Compound, System, Functional, Remark, "Mean O 1s binding energy of the 10 sites bound to 1 In, 1 Ga and 1 Zn minus that of all O atoms in the defect-free film [eV]", "Mean O 1s binding energy of the 4 sites bound to 1 In, 1 Ga and 2 Zn minus that of all O atoms in the defect-free film [eV]", "Mean shift in Zn 2p core-electron binding energy (ΔCEBE) across 16 sites, measured from the zinc average in the defect-free film [eV]", Zn 2p core-level binding energy shift relative to the Zn average in the defect-free film (minimum over 16 sites) [eV], ΔBE(Zn 2p) relative to the Zn mean in the defect-free film (max of 16 sites) [eV], 1σ spread of the Zn 2p core-level binding-energy shift over 16 sites [eV]
amorphous InGaZnO4 of low density (5.53 g/cm³), "random atom, defect-free", r2SCAN ΔSCF, not checked against measurements; a learned potential made the glass, -0.13, 0.28, 0.00, -0.38, 0.35, 0.21